Calculated properties

When La3YNi4 [Pmm2] is calculated with DFT (r2SCAN), the unscreened Drude plasma energy is 3.67 eV, the lowest principal unscreened plasma frequency is 2.48 eV, the energy of the lowest plasmon mode is 11.93 eV, the localised surface plasmon Q factor (−ε1/ε2) for 633 nm light is 0.01, the total solar absorptance of an opaque surface is 40 % and the visible light transmission (VLT) through a 10 nm film is 22 %.
When Ti3TeI4Br3 [P3m1] is calculated with r²SCAN+U+rVV10, the mh* (ab plane) is 2.1 m_e and the c-axis hole effective mass is 19 m_e.